Calculations on a small electron polaron in tetragonal Cu$_{2}$MgTiS$_{4}$ (copper magnesium titanium sulfide) (space group I$\bar{4}$2m) with r2SCAN meta-GGA (remark: no self-trapped carrier was found) yield a self-trapping energy of 0.00 eV.
With r2SCAN+rVV10, we obtain for a self-trapped hole in HgCdS2 (space group Pmn21) (remark: no self-trapped carrier was found) a self-trapping energy of 0.00 eV.